| compound | symmetry | case | theory | remark | result | lab value |
|---|---|---|---|---|---|---|
| BaCuSbSe₃(010) | P2₁/m, monoclinic | 6.2 Å thick film | DFT (PBEsol) | - | electron affinity 3.4 eV | - |
| AuRbS₂Zn | C2/m, monoclinic | Se dopant on a S site, substituted fraction x = 1/12 | DFT (r2SCAN) | - | substitution energy 0.2 eV | - |
| AlCo₂Ta₂ | P4/mbm, tetragonal | - | DFT (LDA) | doubtful: it includes the strain energy of another functional's geometry | energy of formation -0.3 eV/atom | - |
| ClCsF₂ | C2/m, monoclinic | - | TPSS | - | mean electron mass 1.61 m_e | - |
| HgZn2S3 | R3 | neutral Zn vacancy (site 2 of 2), 24-atom cell, from the pure elements | r2SCAN+SOC | - | defect formation energy 4.1 eV | - |
| CSi₆ | R3m, rhombohedral | neutral Si self-interstitial, Si-rich limit, 42-atom supercell | hybrid DFT (HSE06) | doubtful: it includes the strain energy of another functional's geometry | defect formation energy 0.6 eV | - |
| CrF₆La | Fm3̄m, cubic | O dopant on a F site, substituted fraction x = 1/24 | hybrid DFT (HSE06) | doubtful | calculated widest gap near the Fermi level 2.576 eV | - |
| O₂Zr | Pca2₁, orthorhombic | Y dopant on a Zr site, substituted fraction x = 1/8 | r2SCAN+rVV10 | - | net spin moment of the cell 1 μB; largest spin moment on one atom 0.413 μB | - |
| Nb₂O₁₁W₂ | R3̄m, rhombohedral | 2D slab, 1 layer thick | r2SCAN+rVV10 | - | cleavage energy 0.6 J/m2 | - |
| Cr₃N₄Nb₄W | P4mm, tetragonal | neutral Nb vacancy defect (site 2 of 4), supercell of 48 atoms | rev-vdW-DF2 | - | density of states within about 0.4 eV of the Fermi level 0.419 states/eV per atom | - |
| Al₂BaGa₂O₇ | P6₃/m, hexagonal | - | hybrid DFT (HSE06) | - | density 5.021 g/cm³; mean distance to the nearest neighbour 1.887 Å; lattice constant a 5.014 Å; lattice constant c 13.45 Å; mean distance from Ga to its 4 nearest neighbours 1.978 Å; mean distance from Al to its 4 nearest neighbours 1.772 Å | - |
| OZn | F4̄3m, cubic | - | TASK | - | calculated widest gap near the Fermi level 1.977 eV; calculated gap between filled and empty levels 1.977 eV | band gap = 3.27 eV (zinc blende) |
| Mg₅Ni₄Sr₂Zn | Cmmm, orthorhombic | - | DFT (PBEsol) | doubtful: the cell and its end members may not have kept one structure | energy of mixing from SrNi2Zn3 and SrNi2Mg3 in the P6/mmm structure -1.516 meV/atom | - |
| AlInPSb | Pmc2₁, orthorhombic | neutral Sb antisite on the In site, supercell of 32 atoms | hybrid DFT (HSE06) | - | calculated widest gap near the Fermi level 0.791 eV; calculated gap between filled and empty levels 0.791 eV | - |
| In₂MnO₈Te(010) | Cmmm, orthorhombic | 10.4 Å thick film | DFT (PBEsol) | - | ionization energy 6.8 eV | - |
| BaCd₂Cs₂O₄(010) | C2/m, monoclinic | 5.9 Å thick film | hybrid DFT (HSE06) | - | ionization energy 4.3 eV | - |